Calculated properties

| Crystal | Space group | System | Theory | Remark | Result | measured |
|---|---|---|---|---|---|---|
| KRh6B3 | #189 | - | r²SCAN | - | E_f -0.02 eV/atom | - |
| Li2NbO3 | #71 | (101) face | r2SCAN+rVV10 | - | surface energy γ 1.20 J/m2 | - |
| Tm2O2Se | #164 | - | HSE06 | 4f levels left out | calculated smallest direct gap 3.17 eV; calculated band-gap energy (incl. SOC) 2.91 eV | - |
| W4Ni2Rh3Ir7 | #115 | - | r²SCAN | - | E_f -0.23 eV/atom | - |
| Ba3GaN3 | #14 | (100) face | r2SCAN+rVV10 | - | ionisation energy 1.69 eV | - |
| Hf3Ge2As4 | #62 | (110) face | r2SCAN+rVV10 | - | workfunction 4.27 eV | - |
| KBaScMoO6 | #131 | (001) face | r²SCAN | - | surface energy γ 1.03 J/m2 | - |
| BaHf(BO3)2 | R-3 | - | r²SCAN | with most of the surface rearranged | Wulff-shape surface energy Σγ_hkl A_hkl/ΣA_hkl 0.78 J/m2; fractional area of the dominant set of symmetry-equivalent faces on the Wulff polyhedron 51 %; equilibrium morphology flatness 1.32; elongation of the equilibrium crystal shape 1; Wulff shape sphericity Ψ 0.90; formation energy of a 5 nm nanoparticle -3.122 eV/atom | - |
| Ni2Pd5 | #147 | (0001) face | r²SCAN | - | workfunction 4.74 eV | - |
| SrGa2O4 | #82 | - | HSE06 | - | calculated E_gap 4.85 eV | SrGa2O4 (phase not stated): optical gap = 4.7 eV (optical absorption) |
| chalcopyrite BeGeAs2 | - | (114) face | r²SCAN | may be polar | surface energy γ 1.03 J/m2 | - |
| Rb2LiLaH6 | #225 | - | HSE06 | - | magnetization M 0.00 μ_B/atom | - |